Computed values

r²SCAN gives TiAlAg2 (Cmcm) (remark: doubtful: the cell and its end members may not have kept one structure) a formation energy referenced to the P63/mmc phases of TiAg3 and TiAl3 of -20.97 meV atom⁻¹.